Computed values

t-phase ZrO2 (space group P42/nmc), on a (001) polar-phase template at +1% epitaxial strain, each phase in its own minimum-energy orientation | r2SCAN (remark: the same calculation in r2SCAN+rVV10 missed its lab check) | mean static permittivity (at fixed strain) 73.9 | static permittivity normal to the film (at fixed strain, with its fourfold axis in the film's plane) 98.1 | lowest principal static permittivity (at fixed strain) 17.4 | middle principal static permittivity (at fixed strain) 98.0 | highest principal static permittivity (at fixed strain) 106.2
Ba/W co-doped tetragonal ZrO2 (P42/nmc) with 6.25% Ba and 6.25% W on the cation sites, zero pressure, one Zr28Ba2W2O64 SQS | r2SCAN+rVV10 (remark: this method missed its lab check; the tetragonal cell is distorted, and is tetragonal only on average) | mean static permittivity (at fixed strain) 40.5 | lowest principal static permittivity (at fixed strain) 24.0 | middle principal static permittivity (at fixed strain) 44.2 | highest principal static permittivity (at fixed strain) 53.3